Computed values

Calculations on TaHfW2N4 [Pmm2] (Pmm2 order with 67% unlike pairs) with PET-MAD-S 1.6 (machine-learned potential) yield a total energy with respect to the Pmm2 configuration with 44% unlike-atom pairs of -19.23 meV atom⁻¹.